Formula  System  Functional  Remark  Result
2×1-reconstructed Si(001) with all other surface sites terminated by H  reaction SnH3* + H* → SnH2* + H2(g) (elimination from an adsorbed fragment; the group's H leaves with the other site's H) at the two atoms of one dimer (Ge-SnH3 and Ge-H), calculated in a cell of 2.36 square nanometers  transition-state theory on HSE06-D3(BJ)//r2SCAN+rVV10  not checked against measurements  log10 of the first-order rate constant for barrier crossing in 1/s at 400 °C 1.1; log10 of the first-order rate constant for barrier crossing in 1/s at 600 °C 4.1; log10 of the first-order rate constant for barrier crossing in 1/s at 800 °C 5.9; log10 of the first-order rate constant for barrier crossing in 1/s at 1000 °C 7.2
otherwise H-saturated Si(001)(2×1) containing rebonded SB steps  reaction NH3(g) → NH2* + H* (dissociative adsorption) at the two atoms of the upper terrace's last dimer (bare Si and bare Si), cell cross-section 4.73 nm² parallel to the surface  transition-state theory on RPBE//r2SCAN+rVV10  r2SCAN+rVV10 missed its lab check on barriers  log10 of the rate constant in s⁻¹ from the adsorbed state at 800 °C 10.3; log10 of the rate constant in s⁻¹ from the adsorbed state at 1000 °C 10.7
α-cristobalite SiO2(101) with 4.9 single silanols per nm²  reaction O-SiH2(NHtBu)* → O-SiH2(NH2)* + Me2C=CH2 (alkene elimination; following O-H* + SiH2(NHtBu)2 → O-SiH2(NHtBu)* + tBuNH2; the grafted Si is bonded to one O of the surface), 1.63 nm² cell  transition-state theory on r2SCAN+rVV10  not checked against measurements  log k (base 10, s⁻¹), 100 °C -10.4; log k (base 10, s⁻¹), 200 °C -5.4; log k (base 10, s⁻¹), 300 °C -2.2; log k (base 10, s⁻¹), 400 °C 0.1